Simulation summary

Within PET-OMat-S (machine-learned potential), cubic AuSnBi (P-43m) is found to have a bulk modulus of 66 GPa.
Within EAM (force field), Ta4Au (Fmmm) (remark: doubtful: it relaxed to a cell whose proportions differ from the given one's by over 8%) is found to have a bulk modulus of 168 GPa.